Simulation summary

When a CsS(101) (Immm)/MnSe(100) (Fm-3m) junction is calculated with r2SCAN+rVV10, the work of separation per unit area is 0.438 J m-2, the shortest interfacial contact distance is 2.77 angstrom and the interfacial dipole shift is -3.07 eV.
We ran r2SCAN+rVV10 on a Li(100) (Im-3m)/TiAl3(001) (I4/mmm) junction and found that its work of separation per unit area is 2.01 J m-2, its shortest interfacial contact distance is 2.70 angstrom and its ΔΦ (Li relative to TiAl3) is -1.15 eV.
When the Pd(111)/NaCl(001) (rock salt structure) interface is calculated with r2SCAN+rVV10 (remark: this method failed a lab check: a work of adhesion's change between two substrates), the interface separation energy is 0.580 J m-2, the work of adhesion (capped at twice the metal surface energy) is 0.584 J m-2 and the contact angle θ is 134 deg.
When I4/mmm Ba4Sb2O(001) on Cmcm Ta3N5(110) is calculated with r2SCAN+rVV10, the work of separation per unit area is 1.24 J m-2, the shortest interfacial contact distance is 2.73 angstrom and the interfacial dipole shift is -0.913 eV.
We ran r2SCAN+rVV10 on a PtS(112) (P42/mmc)/InF3(10-14) (R-3c) junction and found that its work of separation per unit area is 1.69 J m-2, its shortest interfacial contact distance is 2.06 angstrom and its interfacial dipole shift is -1.85 eV.
When a ZrSi2(021) (Cmcm)/ZnSe(110) (F-43m) junction is calculated with r2SCAN+rVV10 (remark: this method failed a lab check: work of separation), the work of separation per unit area is 0.724 J m-2.
We ran r2SCAN+rVV10 on a Nb2GaC(0001) (P63/mmc)/ZrSi2(010) (Cmcm) junction and found that its work of separation per unit area is 5.43 J m-2, its shortest interfacial contact distance is 2.62 angstrom and its ΔΦ (Nb2GaC relative to ZrSi2) is -0.579 eV.
When I4/mmm In(101) on Fm-3m CrN(100) is calculated with r2SCAN+rVV10 (remark: this method failed a lab check: work of separation), the work of separation per unit area is 1.19 J m-2.
We ran r2SCAN+rVV10 on a Ge2Sb2Te5(0001) (P-3m1)/CaZn2As2(0001) (P-3m1) junction and found that its work of separation per unit area is 0.476 J m-2, its shortest interfacial contact distance is 2.86 angstrom and its interfacial dipole shift is -0.539 eV.
We ran r2SCAN+rVV10 on the Sn(100)/N-terminated Ta2N(−12−11) (ε-Fe2N structure) interface and found that its interface separation energy is 1.83 J m-2, its contact angle θ is 0 deg and its interfacial separation is 1.80 angstrom.
When a ScNi2(110) (Fd-3m)/Hf3Si2(100) (P4/mbm) junction is calculated with r2SCAN+rVV10, the work of separation per unit area is 4.63 J m-2, the shortest interfacial contact distance is 2.24 angstrom and the ΔΦ (ScNi2 relative to Hf3Si2) is 0.788 eV.
We ran r2SCAN+rVV10 on a SrP(10-10) (P-62m)/Ca4P2O(110) (I4/mmm) junction and found that its work of separation per unit area is 1.08 J m-2, its shortest interfacial contact distance is 2.63 angstrom and its interfacial dipole shift is 0.993 eV.
When an As2Te3(100) (C2/m)/ZrCl2(0001) (R3m) junction is calculated with r2SCAN+rVV10, the work of separation per unit area is 0.159 J m-2, the shortest interfacial contact distance is 3.49 angstrom and the interfacial dipole shift is 0.0760 eV.
We ran r2SCAN+rVV10 on Pm-3m ScAl3(111) on Pnma Cr3C(010) and found that its work of separation per unit area is 4.40 J m-2, its shortest interfacial contact distance is 2.45 angstrom and its ΔΦ (ScAl3 relative to Cr3C) is -0.401 eV.
We ran r2SCAN+rVV10 on an In(101) (I4/mmm)/Nb4O5(201) (P42/nmc) junction and found that its work of separation per unit area is 1.29 J m-2, its shortest interfacial contact distance is 2.26 angstrom and its ΔΦ (In relative to Nb4O5) is 0.337 eV.
When Im-3m Nb(110) on Pm-3m NbIr3(110), fit 3 is calculated with r2SCAN+rVV10, the work of separation per unit area is 6.17 J m-2, the shortest interfacial contact distance is 2.57 angstrom and the ΔΦ (Nb relative to NbIr3) is -0.0154 eV.
We ran r2SCAN+rVV10 on a NdHg(110) (Pm-3m)/Cu(111) (Fm-3m) junction, coincidence cell 2 and found that its work of separation per unit area is 2.50 J m-2, its shortest interfacial contact distance is 2.61 angstrom and its ΔΦ (NdHg relative to Cu) is -1.46 eV.
When a TaNi2(001) (I4/mmm)/BaGeF6(11-20) (R-3m) junction is calculated with r2SCAN+rVV10 (remark: this method failed a lab check: work of separation), the work of separation per unit area is 0.512 J m-2.
When an Y2SiO5(10-1) (C2/c)/YF3(010) (Pnma) junction is calculated with r2SCAN+rVV10, the work of separation per unit area is 0.954 J m-2, the shortest interfacial contact distance is 2.16 angstrom and the interfacial dipole shift is -0.000615 eV.
When a KCl(100) (Fm-3m)/SnO2(100) (P42/mnm) junction, coincidence cell 2 is calculated with r2SCAN+rVV10, the work of separation per unit area is 0.313 J m-2, the shortest interfacial contact distance is 2.51 angstrom and the interfacial dipole shift is -1.31 eV.
When a MgBr2(0001) (P-3m1)/Rb2S(111) (Fm-3m) junction is calculated with r2SCAN+rVV10, the work of separation per unit area is 0.149 J m-2, the shortest interfacial contact distance is 3.50 angstrom and the interfacial dipole shift is 0.205 eV.
When Pm-3m ScPt(110) on F-43m YPtSb(110) is calculated with r2SCAN+rVV10 (remark: this method failed a lab check: work of separation), the work of separation per unit area is 2.31 J m-2.
We ran r2SCAN+rVV10 on a Na2PtO2(010) (Immm)/SnO2(100) (P42/mnm) junction and found that its work of separation per unit area is 1.23 J m-2, its shortest interfacial contact distance is 2.15 angstrom and its interfacial dipole shift is -2.54 eV.
When an Al(111) (Fm-3m)/YB6(111) (Pm-3m) junction, coincidence cell 2 is calculated with r2SCAN+rVV10, the work of separation per unit area is 1.89 J m-2, the shortest interfacial contact distance is 2.30 angstrom and the ΔΦ (Al relative to YB6) is -0.0633 eV.